With r²SCAN+rVV10, we obtain for AlMg5Pt6 (Immm, no. 71) a near-Fermi-level density of states (DOS, window half-width ≈ 0.4 eV) of 0.213 states/eV per atom. With r²SCAN+D3(BJ), we obtain for HfSe8V2Zr (P2/m, no. 10) (P = 2 GPa) a near-Fermi-level density of states (DOS, window half-width ≈ 0.4 eV) of 0.389 states/eV per atom, a spin polarization around the Fermi energy of 65.93 % and a largest local magnetic moment (spin contribution) of 1.449 μB. With LDA, we obtain for AgS4SnTi (Imma, no. 74) (ε = +2% along [001], all other strain components zero) a near-Fermi-level density of states (DOS, window half-width ≈ 0.4 eV) of 0.331 states/eV per atom. With r2SCAN, we obtain for Fe4Pd3Pt (I4/mmm, no. 139) (spin-paired calculation) a near-Fermi-level density of states (DOS, window half-width ≈ 0.4 eV) of 1.972 states/eV per atom. With SCAN+rVV10, we obtain for SSe7TaW3 (P3m1, no. 156) (under uniaxial strain of -1% in the [11-20] direction) a near-Fermi-level density of states (DOS, window half-width ≈ 0.4 eV) of 0.202 states/eV per atom. Calculations on C4Nb6TaW (P3m1, no. 156) (+0.5% (0001) biaxial strain) with r2SCAN yield a near-Fermi-level density of states (DOS, window half-width ≈ 0.4 eV) of 0.386 states/eV per atom, an E_strained − E_unstrained of 1.131 meV atom⁻¹ and an average in-plane normal stress (+ tensile, − compressive) of 2.558 GPa. With PBEsol, we obtain for AgAu2CuNi4Pb8 (C2/m, no. 12) (P = 3 GPa) a near-Fermi-level density of states (DOS, window half-width ≈ 0.4 eV) of 0.522 states/eV per atom. Calculations on WSi2 (Pnma) (-1.6% biaxial strain in the (001) plane) with r2SCAN yield a near-Fermi-level density of states (DOS, window half-width ≈ 0.4 eV) of 0.095 states/eV per atom, an E_strained − E_unstrained of 10.68 meV atom⁻¹ and an average in-plane normal stress (+ tensile, − compressive) of -7.821 GPa. With AM05, we obtain for CdHf4Pt4Zn3 (P-1, no. 2) ((010)-plane biaxial strain: +2.4%, cell clamped out of plane) a near-Fermi-level density of states (DOS, window half-width ≈ 0.4 eV) of 0.443 states/eV per atom. Calculations on Ba3In2Se6 (I4/mmm, no. 139) with TASK yield a near-Fermi-level density of states (DOS, window half-width ≈ 0.4 eV) of 0.089 states/eV per atom. Calculations on Co4HfIn4Pt4Zr3 (P-43m, no. 215) (moments aligned ↑↑↓↓) with LDA yield a near-Fermi-level density of states (DOS, window half-width ≈ 0.4 eV) of 0.772 states/eV per atom and a largest local magnetic moment (spin contribution) of 0.805 μB. With r2SCAN, we obtain for Sc3Si4Zn4 (Immm, no. 71) (under uniaxial strain of -1.2% in the [010] direction) a near-Fermi-level density of states (DOS, window half-width ≈ 0.4 eV) of 0.420 states/eV per atom, an E_strained − E_unstrained of 1.066 meV atom⁻¹ and a uniaxial normal stress (compression negative) of -1.551 GPa. With TASK, we obtain for C10H10CuN2S8 (P-1, no. 2) a near-Fermi-level density of states (DOS, window half-width ≈ 0.4 eV) of 0.152 states/eV per atom. Calculations on Mn3NP (Cmcm) (spins ferromagnetic) with HSE06 yield a near-Fermi-level density of states (DOS, window half-width ≈ 0.4 eV) of 0.221 states/eV per atom, a spin polarization around the Fermi energy of 65.30 % and a largest local magnetic moment (spin contribution) of 4.184 μB. With PBEsol, we obtain for CrTa11 (Cmmm, no. 65) (P = 12 GPa) a near-Fermi-level density of states (DOS, window half-width ≈ 0.4 eV) of 1.188 states/eV per atom. Calculations on In8La2Rh (P4/mmm, no. 123) with optB88-vdW yield a near-Fermi-level density of states (DOS, window half-width ≈ 0.4 eV) of 0.436 states/eV per atom.